DFT results

According to EAM (force field), Co4Ag5Cu3 in P3m1 has a second-order elastic constant C44 of 34.63 GPa and a VRH Poisson's ratio of 0.357.
At the MACE-MPA-0 (machine-learned potential) level, GaSc5Te4 in I4/m shows a second-order elastic constant C44 of 28.74 GPa, a VRH Poisson's ratio of 0.238, a polycrystalline P-wave velocity of 4.538 km s⁻¹, a transverse wave speed cT in a polycrystalline solid of 2.661 km s⁻¹ and a Debye temperature derived from elastic moduli of 301.5 K.
According to PET-OMat-S (machine-learned potential), AlCaPt2Si in P4/nmm has a second-order elastic constant C44 of 46.24 GPa, a VRH Poisson's ratio of 0.412, a polycrystalline P-wave velocity of 3.991 km s⁻¹, a transverse wave speed cT in a polycrystalline solid of 1.544 km s⁻¹ and a Debye temperature derived from elastic moduli of 198.1 K.
At the SevenNet-l3i5 (machine-learned potential) level, BaFeMoP2 in I-4m2 shows a second-order elastic constant C44 of 27.40 GPa, a VRH Poisson's ratio of 0.328, a polycrystalline P-wave velocity of 4.301 km s⁻¹, a transverse wave speed cT in a polycrystalline solid of 2.177 km s⁻¹ and a Debye temperature derived from elastic moduli of 265.5 K.
At the MACE-MPA-0 (machine-learned potential) level, P2PdRhSr in I-4m2 shows a second-order elastic constant C44 of 51.94 GPa, a VRH Poisson's ratio of 0.334, a polycrystalline P-wave velocity of 4.676 km s⁻¹, a transverse wave speed cT in a polycrystalline solid of 2.335 km s⁻¹ and a Debye temperature derived from elastic moduli of 300.8 K.
At the PET-OMat-S (machine-learned potential) level, Ag2Al2Cu in R-3m shows a second-order elastic constant C44 of 18.97 GPa, a VRH Poisson's ratio of 0.400, a polycrystalline P-wave velocity of 4.170 km s⁻¹, a transverse wave speed cT in a polycrystalline solid of 1.700 km s⁻¹ and a Debye temperature derived from elastic moduli of 228.5 K.
According to SevenNet-l3i5 (machine-learned potential), AgPt8 in P-31m has a second-order elastic constant C44 of 48.86 GPa, a VRH Poisson's ratio of 0.380, a polycrystalline P-wave velocity of 3.834 km s⁻¹, a transverse wave speed cT in a polycrystalline solid of 1.688 km s⁻¹ and a Debye temperature derived from elastic moduli of 225.9 K.
According to SevenNet-0 (machine-learned potential), La2ScY in R3m has a second-order elastic constant C44 of 5.25 GPa, a VRH Poisson's ratio of 0.435, a polycrystalline P-wave velocity of 2.714 km s⁻¹, a transverse wave speed cT in a polycrystalline solid of 0.918 km s⁻¹ and a Debye temperature derived from elastic moduli of 96.96 K.
At the MACE-MPA-0+D3(BJ) (machine-learned potential) level, Hf2S4Se2Ti in P-3m1 shows a second-order elastic constant C44 of 9.51 GPa and a VRH Poisson's ratio of 0.257.
According to EAM (force field), CoFe3Ni12 in P4/mmm has a second-order elastic constant C44 of 117.8 GPa and a VRH Poisson's ratio of 0.308.
According to PET-MAD-S 1.6+D3(BJ) (machine-learned potential), FrLuSe2 in R-3m has a second-order elastic constant C44 of 17.31 GPa, a VRH Poisson's ratio of 0.249, a polycrystalline P-wave velocity of 2.975 km s⁻¹, a transverse wave speed cT in a polycrystalline solid of 1.720 km s⁻¹ and a Debye temperature derived from elastic moduli of 179.2 K.
According to PET-OMAD-S (machine-learned potential), Ti4Ir3 in P63/m has a second-order elastic constant C44 of 56.94 GPa, a VRH Poisson's ratio of 0.341, a polycrystalline P-wave velocity of 4.822 km s⁻¹, a transverse wave speed cT in a polycrystalline solid of 2.370 km s⁻¹ and a Debye temperature derived from elastic moduli of 320.7 K.